Simulation summary

Q: What does r²SCAN with semicore states give for an O atom (bonded to 1 Ga and 2 Zn at 1.84 to 1.94 Å) in amorphous oxide of Ga and Zn in the atomic ratio 1:1 (defect-free, quenched sample 8) (remark: such values missed their lab check; a learned potential made the glass)?
A: The C_Q (e²qQ/h) of ¹⁷O is 4.10 MHz.

Task: estimate the transition-state theory with Eckart tunneling on ωB97M-V//ωB97X-D3(BJ) result for vapor-phase SiF$_{2}$ insertion into a bond of HfF$_{4}$ producing Hf(SiF$_{3}$)F$_{3}$ (remark: this method missed its lab check on rates; a lower saddle may exist; part of the path wasn't followed, so the barrier may be higher; a far lower saddle may exist; overstated, as the saddle lies below the reactants; may be far slower at low pressure; another path may be far faster).
Answer: log10 of the fraction of collisions leading to reaction at 100 °C (high-pressure limit) -3.4, log10 of the fraction of collisions leading to reaction at 200 °C (high-pressure limit) -3.5, log10 of the fraction of collisions leading to reaction at 300 °C (high-pressure limit) -3.6 and log10 of the fraction of collisions leading to reaction at 400 °C (high-pressure limit) -3.7